| Formula | Case | Theory | E_vac − E_CBM [eV] |
|---|---|---|---|
| SnCl2 | sheet | DFT-PBE | 4.39 |
| AsI3 (arsenic(III) iodide) | 2D form | PBE+D3(BJ) | 3.93 |